Simulation summary

- F impurity at the bcc-W Σ19(116)[1-10] STGB, A = 0.62 nm² per solute: GGA-PBEsol (remark: only its sign in r2SCAN was checked against measurements) Rice-Wang change in work of separation per solute atom, solute left in its as-cleaved position (negative if embrittling) -2.94 eV
- Mo at the coincidence interface of Rh(111) with Ta-terminated WC-type TaN(0001), one solute atom per 1.00 nm², matched at 16:13 surface cells, rotated by 13.9°, TaN strained by 1.5% and 1.5%: r²SCAN (remark: this method missed its lab check; an idealized interface, with no sites tried inside the TaN; the host has moments that may be an artifact; the conductor would break within itself first) Rice-Wang change in work of separation per solute atom, solute on the TaN fracture surface (negative if embrittling) 1.57 eV, change in work of separation per unit area, solute on the TaN fracture surface 0.25 J/m2
- niobium at the Σ5 (210)[001] symmetric tilt grain boundary in fcc iridium, A = 0.83 nm² per solute: GGA-PBEsol (remark: only its sign in r2SCAN was checked against measurements; the fracture surfaces are metastable) Rice-Wang change in work of separation per solute atom, solute left in its as-cleaved position (negative if embrittling) 0.23 eV
- In at the [-111] Σ13 (431) symmetric tilt grain boundary in fcc Cu, A = 0.98 nm² per solute: RPBE (remark: only its sign in r2SCAN was checked against measurements) Rice-Wang change in work of separation per solute atom, solute left in its as-cleaved position (negative if embrittling) -0.23 eV
- Cr segregated to the Σ3(110) twist grain boundary of bcc Mo, A = 0.84 nm² per solute: RPBE (remark: only its sign in r2SCAN was checked against measurements) Rice-Wang ΔW_sep per solute, most favorable free-surface site on either side of the fracture (< 0 embrittling) 0.04 eV
- fluorine at the Σ5 (210)[001] symmetric tilt grain boundary in fcc gold, A = 0.76 nm² per solute: r²SCAN (remark: only its sign was checked against measurements) Rice-Wang change in work of separation per solute atom, solute left in its as-cleaved position (negative if embrittling) -0.44 eV, segregation-induced change in ideal work of fracture per unit area, solute staying at its as-cleaved site -0.09 J/m2
- P segregated to the coincidence interface between Cu(111) and N-terminated wurtzite AlN(000-1), A = 0.72 nm² per solute, coincidence lattice of 13:9 surface meshes, azimuthal rotation 13.9°, AlN strained by -2.2% and -2.2%: r²SCAN (remark: this method missed its lab check; an idealized interface, with no sites tried inside the AlN; the cell's two interfaces act on each other across the thin layer; the fracture surfaces are metastable; the conductor would break within itself first; includes a transfer of charge that parted faces wouldn't have) Rice-Wang change in work of separation per solute atom, solute on the AlN fracture surface (negative if embrittling) -3.02 eV, change in work of separation per unit area, solute on the AlN fracture surface -0.67 J/m2
- titanium substituting for nickel at the coincidence interface of NiAl(110) with two graphene layers, one solute in every 1.04 nm², 9:20 surface cells coincident, 30° twist, graphene lattice strained by 0.8% and -1.2%: r2SCAN+rVV10 (remark: the same calculation in r2SCAN missed its lab check; an idealized interface, with no sites tried inside the graphene) Rice-Wang change in work of separation per solute atom, solute on the NiAl fracture surface (negative if embrittling) 0.53 eV, change in work of separation per unit area, solute on the NiAl fracture surface 0.08 J/m2
- Mg substitution for Si at the (112)[1-10] symmetric tilt GB in C11b-type WSi2, A = 0.82 nm² per solute: r²SCAN (remark: not checked against measurements) Rice-Wang ΔW_sep per solute, most favorable free-surface site on either side of the fracture (< 0 embrittling) -0.13 eV, areal change in separation energy caused by the solute, for the most favorable site on either fracture surface -0.03 J/m2, free-surface segregation energy ΔE_seg^FS in WSi2, relative to the solute on a substitutional bulk site, for the most stable site on either fracture surface (negative = segregation favored) -0.67 eV
- As substituting for Si at the coincidence interface of Si-terminated CoSi2(111) with bcc Ta(110), 1 solute per 1.22 nm², 5:8 surface unit cell match, twist angle 24.7°, Ta strain 0.5% and -1.5%: r²SCAN (remark: this method missed its lab check; an idealized interface, with no sites tried inside the Ta; the conductor would break within itself first) effect of solute on work of separation, per solute atom, Rice-Wang (positive = cohesion-enhancing, negative = embrittling), Ta-side fracture surface carrying the solute -1.28 eV, W_sep(segregated) − W_sep(clean), solute on the Ta free surface -0.17 J/m2
- W substitution for Si at the (114)[1-10] symmetric tilt GB in C11b-type MoSi2, A = 0.81 nm² per solute: RPBE (remark: not checked against measurements; the fracture surfaces are metastable) Rice-Wang ΔW_sep per solute, most favorable free-surface site on either side of the fracture (< 0 embrittling) 0.51 eV
- Ru_Si substitutional defect at the (113) twin boundary in C54-type TiSi2, 1 solute atom per 0.72 nm², axes chosen with a < b < c: GGA-PBEsol (remark: not checked against measurements; the fracture surfaces are metastable) Rice-Wang ΔW_sep per solute, most favorable free-surface site on either side of the fracture (< 0 embrittling) 0.30 eV
- Mg at the Ru(0001)/Ta-terminated WC-type TaN(0001) coincidence interface, A = 1.01 nm² per solute, coincidence lattice of 16:13 surface meshes, azimuthal rotation 13.9°, TaN strained by 2.2% and 2.2%: RPBE (remark: the same calculation in r2SCAN missed its lab check; an idealized interface, with no sites tried inside the TaN; the conductor would break within itself first) effect of solute on work of separation, per solute atom, Rice-Wang (positive = cohesion-enhancing, negative = embrittling), Ru-side fracture surface carrying the solute -1.24 eV
- Mg at the Mo(110)/TiN(001) coincidence interface, A = 0.84 nm² per solute, coincidence lattice of 12:10 surface meshes, azimuthal rotation 26.2°, TiN strained by -1.9% and -4.1%: RPBE (remark: the same calculation in r2SCAN missed its lab check; an idealized interface, with no sites tried inside the TiN; the fracture surfaces are metastable) effect of solute on work of separation, per solute atom, Rice-Wang (positive = cohesion-enhancing, negative = embrittling), Mo-side fracture surface carrying the solute -1.15 eV
- O at the coincidence interface of Mo(110) with two sheets of graphene, one solute atom per 1.12 nm², matched at 16:22 surface cells, rotated by 6.2°, graphene strained by -0.1% and -2.6%: rev-vdW-DF2 (remark: the same calculation in r2SCAN missed its lab check; an idealized interface, with no sites tried inside the graphene) effect of solute on work of separation, per solute atom, Rice-Wang (positive = cohesion-enhancing, negative = embrittling), Mo-side fracture surface carrying the solute -0.97 eV
- magnesium at the coherent interface between copper (111) and bilayer hexagonal BN, A = 0.66 nm² per solute, coincidence lattice of 1:1 surface meshes, azimuthal rotation 0°, BN strained by 0.7% and 0.7%: rev-vdW-DF2 (remark: the same calculation in r2SCAN missed its lab check; an idealized interface, with no sites tried inside the BN) effect of solute on work of separation, per solute atom, Rice-Wang (positive = cohesion-enhancing, negative = embrittling), Cu-side fracture surface carrying the solute -0.09 eV
- Mg at the coincidence interface of Mo(110) with N-terminated WC-type TaN(0001), one solute atom per 1.05 nm², matched at 15:14 surface cells, rotated by 0.4°, TaN strained by 1.4% and -0.7%: r²SCAN (remark: this method missed its lab check; an idealized interface, with no sites tried inside the TaN; the fracture surfaces are metastable) effect of solute on work of separation, per solute atom, Rice-Wang (positive = cohesion-enhancing, negative = embrittling), Mo-side fracture surface carrying the solute -0.65 eV, W_sep(segregated) − W_sep(clean), solute on the Mo free surface -0.10 J/m2
- S_Si at the coincidence-site interface between C54 TiSi2(001) and TiN(111) terminated by N, 1 solute atom/1.38 nm², supercell matching 7:19 surface cells, rotation θ = 4.2°, ε(TiN) = -3.1%, -3.6%, with a < b < c: GGA-PBEsol (remark: the same calculation in r2SCAN missed its lab check; an idealized interface, with no sites tried inside the TiN; may depend strongly on the coverage; the conductor would break within itself first; the fracture surfaces are metastable) Rice-Wang change in work of separation per solute atom, solute on the TiSi2 fracture surface (negative if embrittling) -1.77 eV
- interfacial Au in the Cu(111)/Ta-TaN(0001) coincidence interface (Ta-terminated TaN, WC structure type), A = 0.66 nm² per solute, coincidence lattice of 4:3 surface meshes, azimuthal rotation 30°, TaN strained by -0.6% and -0.6%: r²SCAN (remark: this method missed its lab check; an idealized interface, with no sites tried inside the TaN; the host has moments that may be an artifact; the conductor would break within itself first) Rice-Wang change in work of separation per solute atom, solute on the TaN fracture surface (negative if embrittling) -1.01 eV, change in work of separation per unit area, solute on the TaN fracture surface -0.24 J/m2